Calculated properties

We ran optPBE-vdW on triclinic Cu5SbAs2Se8 (No. 1) (far configuration) (remark: doubtful: it includes the strain energy of another functional's geometry) and found that its pair binding energy (negative = bound) is -0.502 eV.

We ran hybrid DFT (HSE06) on a Zn atom occupying a Pd lattice site (ZnPd) (site 1 of 2) in trigonal Co3PtPd2 (No. 156) (12.5% Zn substitution) (remark: doubtful: the cells may be in different spin or electronic states, so their differences needn't come from the stated change) and found that its DOS near EF (about ±0.4 eV) is 0.321 states/eV per atom, its spin polarization around the Fermi energy is -10.10 %, its net spin magnetisation per cell is 28.52 μB and its largest single-site spin moment (m_max) is 2.380 μB.

We ran rSCAN on the layered LiRhO2(11-20) surface (9.1 Å thick film) and found that its ionisation energy is 4.48 eV.

We ran DFT (r2SCAN) on a neutral Mn-on-Al antisite defect (MnAl) in orthorhombic Al2MnWO8 (No. 65) (48-atom host supercell) and found that its net spin magnetisation per cell is 16 μB and its largest single-site spin moment (m_max) is 3.212 μB.

When Ba2Mn2Rh2As3P (C2) is calculated with PET-OMat-S (machine-learned potential), the V/N is 21.1 Å³ per atom.

When the L10 FeNi(110) surface (No. 123) (5.2 Å thick film) is calculated with PBEsol+SOC, the E_vac − EF is 4.76 eV.

We ran optB88-vdW on the cubic HfIrSn(110) surface (No. 216) (11.1 Å thick film) and found that its E_vac − EF is 4.00 eV.

We ran hybrid DFT (HSE06) on monoclinic Al4As3Sb (No. 8) and found that its formation energy is -0.52 eV per atom.

We ran DFT (LDA) on BaZrO3 (I4/mcm) and found that its computed widest band gap in the vicinity of the Fermi level is 3.150 eV and its computed gap between the highest occupied and lowest unoccupied levels is 3.150 eV. Experimentally, BaZrO3 (cubic perovskite, Pm-3m) has a band gap of 5.3 eV.

We ran SevenNet-0 (machine-learned potential) on a neutral Sb vacancy (VSb) in orthorhombic La4SbSe2S (No. 74) (32-atom supercell, referenced to the pure elements) and found that its defect formation enthalpy ΔHf is 3.35 eV.

When a Sc atom occupying a Sr lattice site (ScSr) (12-fold site) in tetragonal Sr5Bi2O2 (No. 123) (1 out of 20) is calculated with DD-r2SCANH (remark: doubtful: the k-mesh, or the interpolation on it, may be too coarse), the computed widest band gap in the vicinity of the Fermi level is 0.804 eV, the net spin magnetisation per cell is 1 μB and the largest single-site spin moment (m_max) is 0.115 μB.

When Ba2UCuO6 (I4/m) is calculated with DFT (PBEsol), the V/N is 14.5 Å³ per atom.

We ran SevenNet-l3i5 (machine-learned potential) on a Ga atom occupying an Al lattice site (GaAl) (13-fold site) in tetragonal Mn2FeAl3 (No. 123) (1 out of 12) and found that its energy of substitution is 0.38 eV.

We ran DFT (r2SCAN) on monoclinic In2Ga5Sb7 (No. 8) and found that its computed gap between the highest occupied and lowest unoccupied levels is 0.016 eV.

When a Ni atom occupying a Cu lattice site (NiCu) in stannite Cu2CdSnSe4 (No. 121) (1 out of 8) is calculated with hybrid DFT (HSE06) (remark: doubtful: it includes the strain energy of another functional's geometry), the energy of substitution is 0.12 eV.

We ran DFT (r2SCAN) on a Pb atom occupying a Ga lattice site (PbGa) (next to 4 Sb) in orthorhombic Ga3AlAsSb3 (No. 25) (1 out of 12) and found that its energy of substitution is 1.54 eV.